compound & symmetry & system & method & remark & result \\
\hline
Li2MgSiTe4 & I-4, #82 & - & HSE & - & ΔH_f -0.7 eV atom⁻¹ \\
NbW3Ni4Ge4 & Pm, #6 & under biaxial strain of +0.75% in the (001) plane & SevenNet-l3i5 (machine-learned potential) & - & cell volume per atom 14 Å3/atom \\
Hf4Ta4MnRu7 & P-43m & - & OFR2 & - & ΔH_f -0.5 eV atom⁻¹ \\
ordered CuInSeTe0.5S0.5 & P1, #1 & - & GGA-PBEsol & - & cell volume per atom 25 Å3/atom \\
Hf2Ir2Co2InPb & P-4m2, #115 & same cell size and shape as Hf2Ir2Co2InGa & GGA-PBEsol & - & density of states within about 0.2 eV of the Fermi energy 0.704 states/eV per atom \\
TiMoPt4 & Pmmm & - & MACE-MPA-0 (machine-learned potential) & - & arithmetic mean of the Voigt and Reuss shear moduli 107.0 GPa; Young's modulus E in the Hill approximation 280.0 GPa; Poisson's ratio (Voigt–Reuss–Hill average) 0.309; polycrystalline longitudinal elastic wave velocity v_l 4.845 km/s; v_t (polycrystal) 2.549 km/s; elastic Debye temperature θ_D 340.1 K \\
Mn5FeCo4 & P4/mmm, #123 & - & GGA-PBEsol & without LO-TO splitting & top zone-centre optical mode 312 cm^-1 \\
C20H16Cl4Cu4As4 & P-1, #2 & - & r2SCAN+D3(BJ) & - & ΔH_f 0.0 eV atom⁻¹ \\
NaLi2Rh3S6 & R-3, #148 & - & TPSS & - & computed lowest direct bandgap 1.128 eV \\
TaTiCo2 & P4/mmm, #123 & -3% [001] uniaxial strain & HLE17 & - & density of states within about 0.2 eV of the Fermi energy 1.345 states/eV per atom; Fermi-surface average of v_F 3.140 10⁵ m/s \\
ScPb2TaO6 & P4/mbm, #127 & - & r²SCAN & - & ΔH_f -2.6 eV atom⁻¹ \\
Sc3SbSe2Te4 & Pm, #6 & - & HSE06+D3 & - & computed VBM–CBM gap 1.3 eV \\
monteponite (CdO) & - & under biaxial strain of -1% in the (001) plane & DFT-LDA & - & density of states within about 0.2 eV of the Fermi energy 0.181 states/eV per atom; Fermi-surface average of v_F 2.358 10⁵ m/s; strain energy 1.938 meV atom⁻¹; average in-plane stress (tensile positive) -2.531 GPa \\
CoCuAl & I4mm, #107 & -0.75% [100] uniaxial strain & WC & - & density of states within about 0.2 eV of the Fermi energy 0.491 states/eV per atom; Fermi-surface average of v_F 3.842 10⁵ m/s \\
Cd3STe2 & Imm2, #44 & - & r²SCAN & - & computed lowest direct bandgap 0.982 eV \\
SrCu2Se2 & C2/c & - & GGA-PBEsol & - & average of the 9 shortest interatomic distances from the Cu site 3.004 Å \\
ordered Hg0.5Zn0.5S0.5Se0.5 & R3m, #160 & - & DFT-LDA & doubtful: the gap is so narrow that the bands may be crossed or inverted & computed VBM–CBM gap 0.1 eV \\
CaIrGaSn & Cmc21, #36 & under an applied pressure of 1 GPa & r²SCAN & - & cell parameter a 4.270 Å; lattice parameter b 10.54 Å; length of lattice vector c 7.244 Å; density ρ 8.573 g/cm^3; mean nearest-neighbour distance 2.715 Å; minimum first-shell coordination distance d_min of Ga 2.605 Å \\
wurtz-stannite Ag2HgGeS4 & Pmn21 & - & GGA-PBEsol & - & median of the optical transition energies 4.121 eV \\
ordered In0.2Ga0.6Al0.2Sb & Cm, #8 & +1.5% [1-100] uniaxial strain & LAK & - & computed VBM–CBM gap 0.3 eV \\
NbCu3Al & Cmcm, #63 & +1.5% [001] uniaxial strain & WC & - & density of states within about 0.2 eV of the Fermi energy 0.455 states/eV per atom \\
Zr6FeGa5 & Immm & - & GAM & doubtful: it includes the strain energy of another functional's geometry & ΔH_f -0.5 eV atom⁻¹ \\
Ti3MoAl2 & P-3m1, #164 & - & MS-B86bl & doubtful: the average over energy may be far from the value at the Fermi level itself, and can even change the other way & density of states within about 0.2 eV of the Fermi energy 0.409 states/eV per atom \\
Sr2AuAsO6 & C2/m, #12 & - & LMBJ & - & electron effective mass 2.60 m_e \\